Task: estimate the ωB97X-D3(BJ) result for gaseous HOBr (name: hypobromous acid).
Answer: Hirshfeld partial charge on oxygen -0.23 e, Hirshfeld partial charge on hydrogen 0.18 e and Hirshfeld partial charge on bromine 0.05 e

Task: estimate the ωB97X-D3(BJ) result for gaseous HOCl (name: hypochlorous acid).
Answer: Hirshfeld partial charge on oxygen -0.20 e, Hirshfeld partial charge on hydrogen 0.19 e and Hirshfeld partial charge on chlorine 0.01 e

Q: What does ωB97X-D3(BJ) give for gaseous OCH2CF3 (name: 2,2,2-trifluoroethoxyl radical)?
A: The Hirshfeld partial charge on oxygen is -0.10 e, the net Hirshfeld charge on the CH2 fragment is 0.15 e, the q_Hirshfeld of the C atom not bonded to H is 0.20 e, the partial charge per F atom (Hirshfeld) is -0.09 e, the O Hirshfeld spin population is 0.84 and the spin population (Hirshfeld) of the CH2 moiety is 0.16.

Q: What does ωB97X-D3(BJ) give for gaseous Hacnac⁻ (doublet, anion of: 4-methylamino-3-penten-2-one) (remark: more diffuse functions might bind the anion more; the ion is at best metastable)?
A: The Hirshfeld partial charge on oxygen is -0.41 e, the minimum Hirshfeld spin population on a single CH3 group is 0.04, the maximum Hirshfeld α − β electron population of any one CH3 group is 0.09, the lowest Hirshfeld spin population on one C atom that bears no H is 0.20, the highest Hirshfeld spin population on one C atom that bears no H is 0.36 and the spin population (Hirshfeld) of the NH moiety is 0.08.

Task: estimate the ωB97X-D3(BJ) result for gaseous OH (name: hydroxyl radical).
Answer: Hirshfeld partial charge on oxygen -0.18 e, Hirshfeld partial charge on hydrogen 0.18 e, O Hirshfeld spin population 0.96 and H Hirshfeld spin population 0.04

Task: estimate the ωB97X-D3(BJ) result for gaseous cyclohexanone.
Answer: Hirshfeld partial charge on oxygen -0.27 e, q_Hirshfeld of the C atom not bonded to H 0.15 e, minimum Hirshfeld group charge q(CH2) 0.02 e and maximum Hirshfeld group charge q_max(CH2) 0.03 e

Q: What does ωB97X-D3(BJ) give for gaseous HNCO⁻ (doublet, anion of: isocyanic acid) (remark: the ion is at best metastable)?
A: The Hirshfeld partial charge on oxygen is -0.41 e, the Hirshfeld partial charge on carbon is -0.16 e, the net Hirshfeld charge on the NH fragment is -0.43 e, the O Hirshfeld spin population is 0.23, the C Hirshfeld spin population is 0.57 and the spin population (Hirshfeld) of the NH moiety is 0.20.

Task: estimate the ωB97X-D3(BJ) result for gaseous ClO⁺ (triplet, cation of: chlorine monoxide).
Answer: Hirshfeld partial charge on oxygen 0.22 e, Hirshfeld partial charge on chlorine 0.78 e, O Hirshfeld spin population 1.08 and Cl Hirshfeld spin population 0.92